DFT results

[HSE06+D3(BJ)] N vacancy with added H near the interface of h-BN on monolayer MoS2, 1.8 Å into the h-BN from interface 1 (remark: one site in one model; includes a wider rearrangement of the stack; not checked against measurements): binding energy (positive if bound) relative to interstitial H 3.6 Å into the h-BN (Fermi level at the VBM of monolayer MoS2) = 0.00 eV